Computed values

DFT-r2SCAN run on orthorhombic Hf₂ZrAs in Cmcm, no. 63 finished: density = 10.67 g/cm3, signed distance to the hull of all other phases (positive above) = 2 meV atom⁻¹, cohesive energy = 6.08 eV per atom, N(EF) = 0.56 per eV per atom
DFT-r2SCAN run on orthorhombic CsGdMo₂O₈ in Pccm, no. 49 finished: density = 5.13 g/cm3, signed distance to the hull of all other phases (positive above) = -41 meV atom⁻¹, cohesive energy = 5.85 eV per atom
DFT-r2SCAN run on β-cobalt pyroarsenate finished: density = 4.85 g/cm3, signed distance to the hull of all other phases (positive above) = 46 meV atom⁻¹, cohesive energy = 4.47 eV per atom
DFT-r2SCAN run on monoclinic Zr₈N₇ in C2/m, no. 12 finished: density = 7.11 g/cm3, signed distance to the hull of all other phases (positive above) = 1 meV atom⁻¹, cohesive energy = 7.11 eV per atom, N(EF) = 0.30 per eV per atom
DFT-r2SCAN run on orthorhombic CaCoO₃ in Cmcm, no. 63 finished: density = 4.94 g/cm3, signed distance to the hull of all other phases (positive above) = 50 meV atom⁻¹, cohesive energy = 5.05 eV per atom, N(EF) = 0.25 per eV per atom
optB86b-vdW run on TaOI2 in C2/m finished: density = 6.95 g/cm3, signed distance to the hull of all other phases (positive above) = -14 meV atom⁻¹
DFT-r2SCAN run on triclinic SrSi₇As₁₀ in P1, no. 1 finished: density = 4.14 g/cm3, signed distance to the hull of all other phases (positive above) = 34 meV atom⁻¹, cohesive energy = 3.73 eV per atom
DFT-r2SCAN run on Nb3WMo6 in P21/m finished: density = 10.59 g/cm3, signed distance to the hull of all other phases (positive above) = 11 meV atom⁻¹, cohesive energy = 6.19 eV per atom, N(EF) = 0.43 per eV per atom